Calculated properties

With r2SCAN+rVV10, we obtain for the band of the O-C stretch of CH3 bonded to O (the lower in wavenumber of 2 such; one mode per cell) at the reacting site after the step Hf-O-H* + Ti(OMe)4 → Hf-O-Ti(OMe)3* + MeOH (earlier: HfCl4 binds at O-H and loses Cl as HCl, then H2O replaces the grafted group's Cl with OH, releasing HCl (three times)) on α-cristobalite SiO₂(101) surface with 4.9 single silanol groups per nm² (1.6 nm² cell) (remark: not checked against measurements; the product may have lower forms) an IR band intensity per simulation cell (electric field along the surface normal) of 28 km/mol.
Calculations on the band of the Si-H stretch of SiH bonded to three Si (2 modes per cell) at the reacting site after the step Br* + H* → HBr(g) (at two bonded surface atoms (Ge-Br and Ge-H)) on otherwise H-terminated Si(110) (1.3 nm² cell) with DFT (PBEsol) (remark: not checked against measurements; the product may have lower forms) yield an IR band intensity per simulation cell (electric field along the surface normal) of 18 km/mol.
Calculations on the band of the N-H stretch of weakly hydrogen-bonded NH bonded to Ru and Si (one mode per cell) at the reacting site after the step N-H* + RuCp2 → N-Ru(C5H5)* + CpH on β-Si3N4(0001) with 6.0 NH2 and 6.0 NH per nm² (1.5 nm² cell) with rev-vdW-DF2 (remark: not checked against measurements; the product may have lower forms) yield an IR band intensity per simulation cell (electric field along the surface normal) of 3.4 km/mol.